Computed values

We ran r²SCAN on H_i near the HfO2/InP(001) interface with In termination (6.2 Å into the InP from interface 2, the lower cation-terminated (001) face of InP against HfO2, bonded to 1 P at charge +1, bonded to 1 In at charge -1) (remark: one site in one model; one charge is only metastable; its depth differs with its charge; the same calculation in HSE06 missed its lab check) and found that its transition level above valence band of InP (+1/0) is 1.37 eV and its transition level above valence band of InP (+1/-1) is 1.02 eV.